First-principles data

- S3SnZr (#62): r2SCANh (remark: the highest of several in any direction) long-wavelength LO phonon frequency ωLO 341 1/cm
- osbornite (NTi): r2SCAN0 (remark: the same as its TO mode, since it is a metal in this method) long-wavelength LO phonon frequency ωLO 554 1/cm
- zero-dimensional perovskite Br6Cs4Pb (#167): LDA (remark: the highest of several in any direction) long-wavelength LO phonon frequency ωLO 135 1/cm
- wittichenite (BiCu3S3): HSEsol (remark: the highest of several in any direction) long-wavelength LO phonon frequency ωLO 358 1/cm
- tetragonal O4PY: r2SCAN (remark: the highest of several in any direction) long-wavelength LO phonon frequency ωLO 1181 1/cm
- t-Na3PS4: HSEsol (remark: the highest of several in any direction) long-wavelength LO phonon frequency ωLO 585 1/cm
- Rb2ZrF6 (P-3m1): revPBE (remark: the highest of several in any direction) long-wavelength LO phonon frequency ωLO 535 1/cm
- ErO4P (#141): HSE06 (remark: the highest of several in any direction) long-wavelength LO phonon frequency ωLO 1208 1/cm
- Cs2SO4 (Pnma): PBEsol (remark: the highest of several in any direction) long-wavelength LO phonon frequency ωLO 1128 1/cm
- Cr2O3 (#167): r2SCAN (remark: the highest of several in any direction; with HSE06's ε∞) long-wavelength LO phonon frequency ωLO 747 1/cm
- tenorite (CuO): r2SCAN+rVV10 (remark: the highest of several in any direction; with HSE06's ε∞) long-wavelength LO phonon frequency ωLO 655 1/cm
- Co3O4 (Fd-3m): PBEsol+U, on the crystal relaxed again in that, with a U of 3.32 eV on Co (remark: the highest of several) long-wavelength LO phonon frequency ωLO 699 1/cm
- wurtzite GaN: B3LYP (remark: the highest of several in any direction) long-wavelength LO phonon frequency ωLO 734 1/cm [measured: zone-centre LO phonon = 91.2 meV (wurtzite, 300 K)]
- sulvanite (Cu3S4V): BLYP (remark: the highest of several) long-wavelength LO phonon frequency ωLO 425 1/cm
- chalcopyrite AgGaS2 (#122): LDA (remark: the highest of several in any direction) long-wavelength LO phonon frequency ωLO 390 1/cm
- TbPO4 (I41/amd): r2SCAN (remark: the highest of several in any direction) long-wavelength LO phonon frequency ωLO 1183 1/cm
- Ca(OH)2 (P-3m1): B3LYP (remark: the highest of several in any direction) long-wavelength LO phonon frequency ωLO 3840 1/cm
- rocksalt EuS: r2SCAN (remark: the same as its TO mode, since it is a metal in this method) long-wavelength LO phonon frequency ωLO 196 1/cm [measured: zone-centre LO phonon = 278 cm⁻¹ (cubic, 2 K, IR measurement)]
- rocksalt EuSe: PBEsol (remark: the same as its TO mode, since it is a metal in this method) long-wavelength LO phonon frequency ωLO 150 1/cm [measured: zone-centre LO phonon = 189 cm⁻¹ (cubic, 2 K, IR measurement)]